Simulation summary

Within r2SCAN+rVV10, Cu₅Se₃ (copper selenide) [I4/mmm] is found to have a net spin moment of 0.00 μ_B/atom.

BaCu₂O₄ (barium copper oxide) [P4/mnc] (no spin) was studied in r2SCAN meta-GGA, where its atomic volume equals 15.8 Å3/atom.